Computed values

* BaSbO2F in Cmcm, No. 63: hybrid DFT (HSE06) calculated direct band gap 4.00 eV, calculated band-gap energy (incl. SOC) 3.99 eV, calculated SOC-corrected minimum direct gap 3.99 eV
* α-beryllium iodide in Ibam, No. 72: r2SCAN+rVV10 nearest-neighbour bond length d(Be–I) 2.42 Å
* Ga2CdTeSe3 in P1, No. 1: r2SCAN+rVV10 electric field gradient Vzz at Cd 2.23 ×10²¹ V/m², quadrupole asymmetry parameter for cadmium 0.97, electric field gradient Vzz at Te -26.2 ×10²¹ V/m², quadrupole asymmetry parameter for tellurium 0.70
* SnTi3O7 in P2_1/m, No. 11: DFT (r2SCAN) crystallographic density Dx 4.71 g/cm3
* 6H-perovskite Ru2CaBa3O9: DFT (r2SCAN) n(Ba 5p) per atom summed over filled states 5.9, barium 5p band centre (filled states only, valence band top at zero) -11.53 eV, n(Ru 4d) per atom summed over filled states 5.6, ruthenium 4d band centre (filled states only, valence band top at zero) -4.22 eV, n(O 2p) per atom summed over filled states 5.1, oxygen 2p band centre (filled states only, valence band top at zero) -2.70 eV
* Mn2CaBaCl8 in P-3, No. 147: hybrid DFT (HSE06) magnitude of the largest Mn magnetic moment within atomic spheres 4.31 μB
* LiBa2Si3 in Fddd: DFT (r2SCAN) bulk modulus K 42 GPa
* Al3Pt4Mn in R-3m, No. 166: DFT (r2SCAN) bulk resistivity times mean free path along the axis where the product is largest 18.4 ×10⁻¹⁶ Ω m², degree of transport spin polarisation 17 %